{"formula": "rhombohedral PtNiTe₂", "sg": "R3m, no. 160", "case": "+1.5% biaxial strain in the (0001) plane", "xc": "rev-vdW-DF2", "density of states within about 0.4 eV of the Fermi energy [states/eV per atom]": 0.532}
{"formula": "orthorhombic Nb₂WMoSe₈", "sg": "Pmm2, no. 25", "case": "neutral Nb vacancy (VNb) (site 2 of 2), 24-atom supercell", "xc": "r²SCAN+D3(BJ)", "remark": "doubtful: the cells may differ in a second way, such as a distortion that only some of them made, so their differences needn't come from the stated change", "density of states within about 0.4 eV of the Fermi energy [states/eV per atom]": 0.517}